We ran DFT (r2SCAN) on ordered CaHf0.5Ti0.5N2 (P2/m) and found that its 5d orbital population per Hf atom (occupied states) is 2.0, its DOS-weighted average of E − E_VBM over occupied Hf 5d states is -3.20 eV, its 3d orbital population per Ti atom (occupied states) is 2.2, its DOS-weighted average of E − E_VBM over occupied Ti 3d states is -2.91 eV, its 2p orbital population per N atom (occupied states) is 4.4 and its DOS-weighted average of E − E_VBM over occupied N 2p states is -2.51 eV. When La2CoNi (P2_1/m) is calculated with DFT (r2SCAN), the mean La Bader volume is 25.9 Å3, the mean Co Bader volume is 21.6 Å3 and the mean Ni Bader volume is 21.5 Å3. When CsRbTiSe2S (C2/m) is calculated with r2SCAN+rVV10, the hole band mass in a direction inclined at 16° to [001] is 3.6 m0, the hole effective mass mh* at 16° from the (100) normal is 5.8 m0 and the b-axis hole effective mass is 12 m0. When CeAu2In4 (Pnma) is calculated with DFT (r2SCAN), the absolute value of the spin moment μS at the Ce site (SOC included) is 1.04 μ_B and the total spin mag. moment incl. SO coupling is 0.52 μB per formula unit. When C10H8N6O7 (P-1) is calculated with DFT (r2SCAN), the bandgap (r2SCAN, SOC not included) is 1.98 eV. When EuMgZnN2 (P3m1) is calculated with hybrid DFT (HSE06), the computed band gap is 0.5 eV. We ran DFT (r2SCAN) on La3Ir2Pt2Ge4 (Immm) and found that its Drude plasma frequency is 2.72 eV, its rms Fermi velocity ⟨v_F²⟩^(1/2) is 3.23 ×10⁵ m/s, its product of resistivity and mean free path is 24.6 ×10⁻¹⁶ Ω m², its ωp,min is 2.21 eV, its max. plasma freq. is 3.48 eV and its ρ0λ along the best axis is 15.2 ×10⁻¹⁶ Ω m². When TlTe2S4 (C2) is calculated with r2SCAN+rVV10, the formation energy is -0.1 eV per atom. When Pb2ZnO2I2 (C2/m) is calculated with r2SCAN+rVV10, the electron effective mass is 0.45 m0. When Eu(NO3)3 (P2_1/c) is calculated with r2SCAN+rVV10, the mean atoms-in-molecules (AIM) charge on Eu is 2.17 e, the mean atoms-in-molecules (AIM) charge on N is 0.90 e and the mean atoms-in-molecules (AIM) charge on O is -0.54 e. We ran r2SCAN+U on CuGaAlO4 (P4_122) and found that its 3p orbital population per Al atom (occupied states) is 0.6, its DOS-weighted average of E − E_VBM over occupied Al 3p states is -4.66 eV, its 2p orbital population per O atom (occupied states) is 5.1 and its DOS-weighted average of E − E_VBM over occupied O 2p states is -3.44 eV. When Ag2MgAlSe4 (I-4) is calculated with r2SCAN+rVV10, the avg. Im ε_inter for λ from 800 to 2500 nm is 5.4. When Y2Zn5Al3 (P-4m2) is calculated with DFT (r2SCAN), the Drude plasma frequency is 5.04 eV, the rms Fermi velocity ⟨v_F²⟩^(1/2) is 7.61 ×10⁵ m/s, the product of resistivity and mean free path is 15.2 ×10⁻¹⁶ Ω m², the ωp,min is 4.75 eV, the max. plasma freq. is 5.19 eV and the ρ0λ along the best axis is 14.6 ×10⁻¹⁶ Ω m². We ran DFT (r2SCAN) on Hf6GeBi2 (P-62m) and found that its shortest Hf–Ge distance is 2.68 Å and its shortest Hf–Bi distance is 2.95 Å. We ran DFT (r2SCAN) on Sc3WMn8 (P1) and found that its shear modulus of elasticity is 67.0 GPa, its modulus of elasticity in tension is 154 GPa, its Poisson's ratio is 0.15, its mass density is 6.62 g/cc, its B is 73.6 GPa and its universal elastic anisotropy (AU) is 0.06. When Sc5Sb3N (P6_3/mcm) is calculated with DFT (r2SCAN), the Drude plasma frequency is 1.98 eV, the rms Fermi velocity ⟨v_F²⟩^(1/2) is 2.15 ×10⁵ m/s, the product of resistivity and mean free path is 29.2 ×10⁻¹⁶ Ω m², the ωp,min is 1.77 eV, the max. plasma freq. is 2.35 eV and the ρ0λ along the best axis is 23.5 ×10⁻¹⁶ Ω m². When Ba3Yb2O5Te (P4/mmm) is calculated with DFT (r2SCAN), the C11 is 152 GPa, the C12 is 76.9 GPa, the C13 is 41.0 GPa, the C33 is 83.0 GPa, the C44 is 35.3 GPa and the C66 is 35.7 GPa. When Sc4InBiN2 (P-6m2) is calculated with DFT (r2SCAN), the volume is 17 A^3/atom. We ran DFT (r2SCAN) on BeS (R3m) and found that its electron effective mass is 0.60 m0. When K2Cu2CrTe4 (C2/m) is calculated with r2SCAN+rVV10, the modulus of the copper nuclear quadrupole coupling e²Qq/h is 13.0 MHz, the highest NQR transition frequency for Cu is 7.50 MHz, the zz component of the Cr electric-field-gradient tensor in its principal axis system is 1.26 ×10²¹ V/m², the quadrupole asymmetry parameter for chromium is 0.30, the modulus of the chromium nuclear quadrupole coupling e²Qq/h is 4.58 MHz and the highest NQR transition frequency for Cr is 2.32 MHz. When Cs3InBi2 (Ibam) is calculated with r2SCAN+rVV10, the a-axis electron effective mass is 0.14 m0, the electron effective mass along [001] is 0.14 m0 and the me* along b is 0.18 m0. When C18H16FNO (P2_1) is calculated with r2SCAN+rVV10, the computed band gap is 3.3 eV. We ran DFT (r2SCAN) on MgZrAgSn (Pmmm) and found that its formation energy is -0.3 eV per atom. We ran r2SCAN+rVV10 on Rb2Zn2SnTe4 (C2/m) and found that its volume is 34 A^3/atom.